Simulation summary

Within DFT (r2SCAN), Sc2RhGa3 (Fmmm) is found to have an E_f of -0.79 eV/atom.
Within DFT (r2SCAN), Pd₆WNb (Pmm2, No. 25) is found to have an E_f of -0.23 eV/atom.
Within DFT (r2SCAN), AlCo₅Zr₂B₂ (P4/mbm, No. 127) is found to have an E_f of -0.50 eV/atom.
MnZr₃Hf₃Te₂ (P-62m, No. 189) was studied in DFT (r2SCAN), where its E_f equals -0.51 eV/atom.